Computed values

transition-state theory on r2SCAN+rVV10 gives the reaction O-H* + MoO2Br2 → O-MoO2Br* + HBr at a full inhibitor layer of (dimethylamino)trimethylsilane (bound by SiMe3(NMe2) + H* → SiC3H9* + C2H7N; 2.8 per nm²), less one molecule per cell, on amorphous SiO2 surface with an OH density of 4.1 nm⁻² (1.45 nm² periodic slab, gas held at 10 Pa) (remark: not checked against measurements; one patch of a glass that a learned potential made; the slab has a lower form; with estimated vibrations) an E_a(from adsorbed state, 400 °C) in the Arrhenius rate law of 0.66 eV, a log10 of the frequency factor for reaction of the adsorbed molecule in s⁻¹ at 400 °C of 12.7, a log10 of the forward rate constant from the adsorbed state (s⁻¹) at 400 °C of 7.7, a log10(k_rev/s⁻¹) at 400 °C of 9.1, an E_a for desorption of the gaseous product (Arrhenius, 400 °C) of 0.29 eV and a base-10 logarithm of the Arrhenius A factor for release of the gaseous product from the surface, in s⁻¹, at 400 °C of 14.7.